Calculated properties

1. O-vacancy defect near the SiO2/Si(001) interface, structure 3, 5.6 Å deep in the a-SiO2 layer measured from interface 1, bonded to 2 Si: HSE06 (remark: one site in one model; includes a wider rearrangement of the stack; not converged with the cell's size; this method missed its lab check) effective electron correlation energy, U_eff, of the defect in charge state +1 -2.89 eV
2. SiH4* + Cl* → SiH3* + HCl* step on Si-terminated MoSi2(112) (tetragonal phase) at 8.1 nm⁻² Cl precoverage, supercell area of 1.24 nm²: RPBE//rev-vdW-DF2 (remark: the surface itself rearranges; the layer has a lower arrangement that the search missed; the barrier may be too high, as the path starts above the reactants' lowest state; the layer rearranges into a higher form than its reference, and a lower one may exist; may include a further rebuilding of the surface) ΔE‡ from the separately adsorbed reactants 2.32 eV
3. silicon (Si), Pt–F defect pair (Pt_{Si}–F_{i}), spin state with total moment 0 μB for defect charge +1 and 1 μB for defect charge 0, metastable form of the defect at charge 0: HISS (remark: it has rearranged away from the named sites; such values missed their lab check) PL band width W(0 K) for electron capture by the +1 state 0.08 eV, emission bandwidth at 0 K for hole capture by a center of charge 0 0.09 eV
4. Ga2O3 (amorphous), Ga atom (bonded to 5 O; 3.24 Å from the defect) at interstitial H (charge +1; as a hydroxyl; nearest metals Ga at 2.4 Å, Ga at 2.5 Å, Ga at 2.5 Å, Ga at 2.6 Å and Ga at 3.0 Å): r²SCAN (remark: not checked against measurements; a learned potential made the glass; without the cell's charged background, about 0.2 eV higher per unit of positive charge; with the core hole its sign may differ) initial-state ΔBE(Ga 1s) vs. the Ga mean in the defect-free film 0.19 eV, initial-state Ga 1s core-level shift (CLS) from the same atom's binding energy in the pristine structure 0.07 eV
5. diamond (carbon), N–vacancy defect pair (N_{C}–V_{C}), charge 0, spin 1/2, about Cs symmetry, nucleus: C with 4 C at 1.54 to 1.57 Å, 4.4 Å from the atom with the most spin, mean of 2 alike: HSE06 (remark: may be spin-contaminated) smallest-magnitude principal value of the ¹³C hyperfine tensor -21.4 MHz, ¹³C hyperfine tensor eigenvalue with the second-largest absolute value -21.7 MHz, largest-magnitude principal value of the ¹³C hyperfine tensor -33.2 MHz, core-polarization correction to the ¹³C Fermi-contact hyperfine coupling 3.92 MHz
6. β-Si3N4(0001) with 6.0 NH2 and 6.0 NH per nm², band of the antisymmetric N-H stretch of weakly hydrogen-bonded NH2 bonded to Hf and Si (one mode per cell) at the reacting site before the step N-Hf(NH2)(NMe2)2* + NH3 → N-Hf(NH2)2(NMe2)* + HNMe2 (earlier: Hf(NMe2)4 binds at N-H and loses NMe2 as HNMe2, then NH3 replaces the grafted group's NMe2 with NH2, releasing HNMe2), 1.5 nm² cell: PBEsol mean bond length ⟨r⟩ of the stretching bonds 1.026 Å
7. amorphous In-Ga-Zn oxide (In:Ga:Zn = 5:1:3), In atom (bonded to 6 O; to 5 O without the defect; 3.91 Å from the defect) at an O vacancy holding one H (charge +1; as H on metal; the missing O was bonded to 2 In and 2 Zn; nearest metals In at 1.9 Å, Zn at 2.0 Å, Zn at 2.4 Å, In at 2.6 Å and Ga at 3.5 Å): r²SCAN (remark: not checked against measurements; a learned potential made the glass; without the cell's charged background, about 0.2 eV higher per unit of positive charge; with the core hole its sign may differ) initial-state ΔBE(In 1s) vs. the In mean in the defect-free film 0.09 eV, initial-state In 1s core-level shift (CLS) from the same atom's binding energy in the pristine structure -0.08 eV
8. bare tetragonal SrTiO3(001), SrO-ended, ordered monolayer of the phosphonic acid C4H11O3P (R-PO(OH)2 → RPO3H* + H*, R = butyl, H* on a surface anion): optB88-vdW on rev-vdW-DF2 geometries (remark: this kind of calculation missed its lab check; at one density or more, protons moved, so the layer isn't quite the equation's product; at one density or more, includes a rearrangement of the surface) packing density with the lowest energy per molecule among 2.2, 3.3 and 4.95 2.20 molecules/nm²